| compound | space group | system | functional | remark | result |
|---|---|---|---|---|---|
| vanadium disilicide (VSi₂) | P6₂22 | randomly located oxygen interstitial defects (O_i), 3.2 per 100 lattice sites, begun with parallel moments | r²SCAN on PBEsol geometries | the interstitials may not be on their most stable site; this functional tends to overestimate metals' moments | N(EF) 0.48 states/(eV atom) |
| amorphous Ni30Al45N25 | - | melt-quenched | PBEsol | its elements have begun to separate, so it may depend on the cell's size; not fully relaxed; a learned potential made the glass | electronic density of states at the Fermi energy 0.32 states/(eV atom) |
| Al₃Hf | I4/mmm | suspended 0.62 nm diameter [100]-oriented nanowire, D022 structure, 7 atoms per repeat, as Al5Hf2 | r2SCAN | magnetic here, unlike the bulk, perhaps spuriously; another spin state competes | N(EF) 0.290 states/(eV atom) |
| molybdenum (Mo) | Im-3m | S randomly substituted for Mo, 12.0 per 100 lattice sites | r²SCAN on PBEsol geometries | - | N(EF) 0.62 states/(eV atom) |
| zirconium trialuminide (Al₃Zr) | I4/mmm | randomly located carbon interstitial defects (C_i), D023 structure, 5.8 per 100 lattice sites | LDA on PBEsol geometries | - | N(EF) 0.37 states/(eV atom) |
| nickel monoaluminide (NiAl) | Pm-3m | Mo randomly substituted for Ni, 11.8 per 100 lattice sites, or 24% of the Ni sites | LDA on PBEsol geometries | - | N(EF) 0.47 states/(eV atom) |
| nickel monosilicide (NiSi) | Pnma | Cu randomly substituted for Ni, 3.1 per 100 lattice sites, or 6% of the Ni sites | LDA on PBEsol geometries | - | N(EF) 0.28 states/(eV atom) |
| iridium (Ir) | Fm-3m | unsupported (111) film with a thickness of 5.12 nm, made, 23 atomic layers | PBEsol + non-self-consistent spin-orbit coupling on rescaled r²SCAN geometries | - | N(EF) 0.958 states/(eV atom) |
| scandium trialuminide (Al₃Sc) | Pm-3m | Si randomly substituted for Al, 2.9 per 100 lattice sites, or 4% of the Al sites | r²SCAN on PBEsol geometries | - | N(EF) 0.31 states/(eV atom) |
| titanium disilicide (TiSi₂) | Fddd | Ni randomly substituted for Ti, 2.9 per 100 lattice sites, or 9% of the Ti sites | r²SCAN on PBEsol geometries | - | N(EF) 0.33 states/(eV atom) |
| Ru₂Al₃ | I4/mmm | unsupported (101) film with a thickness of 1.26 nm, made, 21 atomic layers, both faces Al-terminated and cut 0.58 Å above the next Al layer | RPBE on rescaled r²SCAN geometries | - | N(EF) 0.336 states/(eV atom) |